DFT results

Task: estimate the hybrid DFT (HSE06) result for an O vacancy decorated with 2 H atoms in the interfacial region of SiO<sub>2</sub> on GaN(1-100) (d<sub>int</sub> = 0.7 Å (in a-SiO<sub>2</sub>, from interface #1)) (remark: one site in one model; not checked against measurements).
Answer: binding energy (positive if bound) relative to 2 separate atoms of interstitial H 4.6 Å into the amorphous SiO2 (Fermi level at the CBM of GaN) 1.61 eV